Calculated properties

Task: estimate the r2SCAN meta-GGA result for monoclinic Al<sub>2</sub>Si<sub>2</sub>O<sub>7</sub> (P2<sub>1</sub>/c).
Answer: electronic permittivity by r2SCAN 2.75

Q: What does r2SCAN meta-GGA give for tetragonal Cd<sub>4</sub>Te<sub>2</sub>SeS (I-4)?
A: The electronic permittivity by r2SCAN is 6.84.

In experiments on InP (F-43m), the electronic permittivity is 9.61 (300 K).
Task: estimate the r2SCAN meta-GGA result for zinc-blende InP (F-43m).
Answer: electronic permittivity by r2SCAN 9.62

Q: What does r2SCAN meta-GGA give for rhombohedral Bi<sub>3</sub>InO<sub>6</sub> (R-3)?
A: The electronic permittivity by r2SCAN is 5.20.

Task: estimate the r2SCAN meta-GGA result for cubic SnSb<sub>4</sub>Se<sub>8</sub> (F-43m).
Answer: electronic permittivity by r2SCAN 11.59

Task: estimate the r2SCAN meta-GGA result for Cu2CdSiTeSe3 (Cm).
Answer: electronic permittivity by r2SCAN 9.11

Task: estimate the r2SCAN meta-GGA result for orthorhombic K<sub>2</sub>CdTe<sub>2</sub> (Ibam).
Answer: electronic permittivity by r2SCAN 4.54

Task: estimate the r2SCAN meta-GGA result for AgAl3As2Se2 (P-4m2).
Answer: electronic permittivity by r2SCAN 7.05